First-principles data

crystal & case & theory & remark & result \\
\hline
amorphous HfO2 with 6.7 OH per nm² & reaction [C2H5O]* + Hf(OtBu)4 → OtBu* + [C2H5O]Hf(OtBu)3 (Hf(OtBu)4 = tetrakis(tert-butoxo)hafnium) at a full inhibitor layer of ethanol (bound by EtOH + OH* → C2H5O* + H2O; 5.9 per nm²), 1.19 nm² cell & ωB97M-V//r2SCAN+rVV10 & not checked against measurements; from a constrained structure, not a true saddle; one patch of a glass that a learned potential made; the constraint may raise the top & transition-state energy relative to the separated reactants 1.62 eV \\
bare W(110) slab & reaction Ru(EtCp)2 → C14H17Ru* + H* (by C-H scission; Ru(EtCp)2 = bis(ethylcyclopentadienyl)ruthenium), A = 1.13 nm² per cell & RPBE//r2SCAN+rVV10 & r2SCAN+rVV10 missed its lab check on barriers; crowded by its periodic images & transition-state energy relative to the separated reactants -0.52 eV \\
bare Ru(0001) slab & reaction Hf(NMe2)4 → Hf(NMe2)3* + NMe2* (Hf(NMe2)4 = tetrakis(dimethylamido)hafnium) at a full inhibitor layer of acetylacetone (enol) (bound by Hacac → C5H7O2* + ½ H2; 2.5 per nm²), A = 1.57 nm² per cell & rev-vdW-DF2//r2SCAN+rVV10 & not checked against measurements; from a constrained structure, not a true saddle; the inhibitors move aside, over an unknown barrier & transition-state energy relative to the separated reactants 0.86 eV; activation energy from the adsorbed state 1.69 eV; ΔE$_{TS}$, inhibited minus uninhibited surface, each at its best site 3.42 eV \\
bare Cu(111) slab & reaction [C2H5S]* + HfCp(NMe2)3 → NMe2* + [C2H5S]Hf(C5H5)(NMe2)2 (HfCp(NMe2)3 = (cyclopentadienyl)tris(dimethylamido)hafnium) at a full inhibitor layer of ethanethiol (bound by EtSH → C2H5S* + ½ H2; 6.1 per nm²), less one molecule per cell,, A = 1.48 nm² per cell & rev-vdW-DF2//r2SCAN+rVV10 & not checked against measurements; from a constrained structure, not a true saddle & transition-state energy relative to the separated reactants 2.22 eV; activation energy from the adsorbed state 2.80 eV \\
model SiOCH: methylated a-SiO$_2$, 2.8 Si-CH$_3$ nm⁻², 1.4 OH nm⁻² & reaction O-[C3H9Si]* + AlEt3 → O-AlEt2* + [C3H9Si]Et (AlEt3 = triethylaluminium) at a full inhibitor layer of (dimethylamino)trimethylsilane (bound by SiMe3(NMe2) + H* → SiC3H9* + C2H7N; 0.7 per nm²), A = 1.45 nm² per cell & ωB97M-V//r2SCAN+rVV10 & not checked against measurements; one patch of a glass that a learned potential made; the slab may have a lower form & transition-state energy relative to the separated reactants 0.71 eV; activation energy from the adsorbed state 1.61 eV; energy of the adsorbed products relative to the separated reactants -1.10 eV; reaction energy including product desorption, relative to the separated reactants -0.67 eV \\
TiN(100) (clean surface) & reaction MoF6 → MoF5* + F* at a full inhibitor layer of bis(dimethylamino)dimethylsilane (bound by SiMe2(NMe2)2 → SiC4H12N* + C2H6N*; 1.1 per nm²), A = 1.78 nm² per cell & r2SCAN+rVV10 & not checked against measurements; from a constrained structure, not a true saddle; its electronic state is in doubt & transition-state energy relative to the separated reactants -4.77 eV; activation energy from the adsorbed state 0.74 eV; ΔE$_{TS}$, inhibited minus uninhibited surface, each at its best site -0.21 eV \\
wurtzite CoO(0001) with 5.7 bridging OH per nm² (a model of native cobalt oxide) & reaction O-H* + Hf(OiPr)4 → O-Hf(OiPr)3* + iPrOH (Hf(OiPr)4 = tetraisopropoxohafnium), A = 1.40 nm² per cell & HSE06-D3(BJ)//r2SCAN+rVV10 & r2SCAN+rVV10 missed its lab check on barriers & transition-state energy relative to the separated reactants -2.31 eV \\
amorphous Al$_2$O$_3$ with 7.2×10¹⁴ OH/cm² & reaction [C5H7O2]* + Hf(NMe2)4 → NMe2* + [C5H7O2]Hf(NMe2)3* (Hf(NMe2)4 = tetrakis(dimethylamido)hafnium) at a full inhibitor layer of acetylacetone (enol) (bound by Hacac + OH* → C5H7O2* + H2O; 3.6 per nm²), A = 1.11 nm² per cell & rev-vdW-DF2//r2SCAN+rVV10 & not checked against measurements; a higher saddle may lie on the way; from a constrained structure, not a true saddle; one patch of a glass that a learned potential made; the slab has a lower form & transition-state energy relative to the separated reactants 1.05 eV; activation energy from the adsorbed state 1.63 eV \\
a-Si$_3$N$_4$ with 4.3 NH$_2$/nm² and 4.3 NH/nm² & reaction Mo(CO)6 → Mo(CO)5* + CO at a full inhibitor layer of CF3COOH (bound by CF3COOH + NH2* → C2O2F3* + NH3; 3.4 per nm²), less one molecule per cell,, A = 1.16 nm² per cell & ωB97M-V//r2SCAN+rVV10 & not checked against measurements; its edge-sharing tetrahedra may be unusually reactive; one patch of a glass that a learned potential made; the slab has a lower form & transition-state energy relative to the separated reactants 0.65 eV; activation energy from the adsorbed state 1.37 eV; ΔE$_{TS}$, inhibited minus uninhibited surface, each at its best site 0.08 eV; energy of the adsorbed products relative to the separated reactants -0.11 eV; reaction energy including product desorption, relative to the separated reactants 0.03 eV \\
hydroxylated m-ZrO$_2$($\bar{1}$11) with 4.5 bridging OH/nm² & reaction O-H* + HfCl4 → O-HfCl3* + HCl at a full inhibitor layer of aniline (bound by aniline + OH* → C6H6N* + H2O; 2.3 per nm²), A = 1.33 nm² per cell & rev-vdW-DF2//r2SCAN+rVV10 & not checked against measurements; an unconfirmed saddle & transition-state energy relative to the separated reactants -1.38 eV; ΔE$_{TS}$, inhibited minus uninhibited surface, each at its best site 0.57 eV \\
InGaZnO$_4$ glass & reaction Ga-O + H2 → Ga-H + H-O of one molecule with one Ga-O bond, at one 1.86 Å bond picked as typical, with the attacked Ga bonded to 4 O, and the leaving O to 2 Ga, 1 Zn and 1 In at angles of 83°, 98° and 116° to the bond & PBE0-D3(BJ) on r2SCAN+rVV10 geometries & barely checked against measurements; a learned potential made the glass; other bonds change too; probably about 0.2 eV too low, to judge by coupled cluster on molecules; the search is unsure in glasses with a metal; reducing the cations instead may be far more favourable; the attacked bond doesn't fully break & ΔE‡ (relative to the separated gas molecule and glass) 2.16 eV; energy barrier relative to the most stable pre-reaction complex at the bond 1.29 eV \\
organosilicate glass (SiCOH) with one methyl group to three Si (modelled as Si30C10O55H30) & reaction Si-CH3 + H2 → Si-H + CH4 of one molecule with one Si-CH3 bond, at one 1.83 Å bond picked for a low product, with the attacked Si bonded to 3 O and 1 C, and the leaving C to 3 H and 1 Si at angles of 110°, 111° and 112° to the bond & rev-vdW-DF2 on r2SCAN+rVV10 geometries & barely checked against measurements; the glass is a bond-switching model; other bonds change too; probably about 0.2 eV too low, to judge by coupled cluster on molecules & ΔE‡ (relative to the separated gas molecule and glass) 2.75 eV; energy barrier relative to the most stable pre-reaction complex at the bond 2.50 eV \\
Cl-terminated Si(100)-(2×1), one Cl per surface dimer atom & reaction Si2H6 → SiH2(SiH3)* + H* (opening one of the surface's Si-Si bonds), A = 1.18 nm² per cell & rev-vdW-DF2//r2SCAN+rVV10 & r2SCAN+rVV10 missed its lab check on barriers; a higher saddle may lie on the way & transition-state energy relative to the separated reactants 1.81 eV \\
amorphous SiO$_2$ network averaging 1/6 OH group per Si atom (model stoichiometry Si$_{36}$O$_{75}$H$_6$) & reaction Si-OH + HCl → Si-Cl + H2O of one molecule with one Si-OH bond, scissile bond 1.62 Å, one site picked for a low-lying TS, Si reaction center bound to 4 O, departing O bound to 1 H and 1 Si at 118° from the scissile bond & rev-vdW-DF2 on r2SCAN+rVV10 geometries & barely checked against measurements; the glass is a bond-switching model; probably about 0.2 eV too low, to judge by coupled cluster on molecules; a higher saddle may lie on the way & ΔE‡ (relative to the separated gas molecule and glass) 0.66 eV; energy barrier relative to the most stable pre-reaction complex at the bond 1.18 eV \\
bare Mo(110) slab & reaction ZnEt2 → C4H9Zn* + H* (by C-H scission; ZnEt2 = diethylzinc) at a full inhibitor layer of (dimethylamino)trimethylsilane (bound by SiMe3(NMe2) → SiC5H14N* + ½ H2; 2.0 per nm²), A = 1.54 nm² per cell & r2SCAN+rVV10 & not checked against measurements; an unconfirmed saddle; the inhibitors move aside, over an unknown barrier & transition-state energy relative to the separated reactants -0.69 eV; activation energy from the adsorbed state 0.61 eV; ΔE$_{TS}$, inhibited minus uninhibited surface, each at its best site 1.03 eV \\
MgAl$_2$O$_4$ glass & reaction Al-O + H2O → Al-OH + H-O of one molecule with one Al-O bond, one bond chosen as representative, 1.78 Å long, coordination 4 O at the attacked Al and 3 Al at the leaving O, angles to the bond at that O 112° and 117° & rev-vdW-DF2 on r2SCAN+rVV10 geometries & barely checked against measurements; a learned potential made the glass; other bonds change too; probably about 0.2 eV too low, to judge by coupled cluster on molecules; the search is unsure in glasses with a metal; the attacked bond doesn't fully break; a higher saddle may lie on the way & ΔE‡ (relative to the separated gas molecule and glass) 1.48 eV \\
amorphous Ta$_2$O$_5$ with 4.7×10¹⁴ OH/cm² & reaction O-H* + MoO2Cl2 → O-MoOCl2(OH)* at a full inhibitor layer of trimethoxy(propyl)silane (bound by Si(nPr)(OMe)3 + H* → SiC5H13O2* + CH4O; 1.6 per nm²), A = 1.27 nm² per cell & ωB97M-V//r2SCAN+rVV10 & not checked against measurements; one patch of a glass that a learned potential made; the slab has a lower form & transition-state energy relative to the separated reactants 0.44 eV; activation energy from the adsorbed state 1.38 eV; ΔE$_{TS}$, inhibited minus uninhibited surface, each at its best site 1.80 eV; energy of the adsorbed products relative to the separated reactants -0.89 eV \\
a-SiN:H with 20 at.% H (Si$_{44}$N$_{62}$H$_{26}$ model) & reaction Si-N + H2O → Si-OH + H-N of one molecule with one Si-N bond, one bond chosen as representative, 1.76 Å long, coordination 4 N at the attacked Si and 3 Si at the leaving N, angles to the bond at that N 120° and 122° & rev-vdW-DF2 on r2SCAN+rVV10 geometries & barely checked against measurements; the glass is a bond-switching model; probably about 0.2 eV too low, to judge by coupled cluster on molecules; the attacked bond doesn't fully break & ΔE‡ (relative to the separated gas molecule and glass) 1.89 eV; energy barrier relative to the most stable pre-reaction complex at the bond 2.09 eV \\
organosilicate glass (SiCOH) in porous form (methyl:Si = 2:3, cell formula Si$_{27}$C$_{18}$O$_{45}$H$_{54}$) & reaction Si-O + NH3 → Si-NH2 + H-O of one molecule with one Si-O bond, site selected for a low-energy activated complex, Si–O distance 1.64 Å, first shell of 3 O and 1 C for the attacked Si and 2 Si for the leaving O, Si–O–Si = 128° & r2SCAN+rVV10 & barely checked against measurements; the glass is a bond-switching model; probably about 0.2 eV too low, to judge by coupled cluster on molecules & ΔE‡ (relative to the separated gas molecule and glass) 0.95 eV; energy barrier relative to the most stable pre-reaction complex at the bond 1.10 eV \\
OSG network (SiCOH) of composition Si$_{32}$C$_{16}$O$_{48}$H$_{32}$ whose bridging units are 25% CH$_2$ & reaction Si-C + NH3 → Si-NH2 + H-C of one molecule with one Si-C bond, attack at the Si of one SiO2C2 unit, 1.87 Å bond taken as typical, leaving C attached to 2 H and 2 Si at 108°, 108° and 120° to this bond & rev-vdW-DF2 on r2SCAN+rVV10 geometries & barely checked against measurements; the glass is a bond-switching model; probably about 0.2 eV too low, to judge by coupled cluster on molecules & ΔE‡ (relative to the separated gas molecule and glass) 2.19 eV; energy barrier relative to the most stable pre-reaction complex at the bond 2.35 eV \\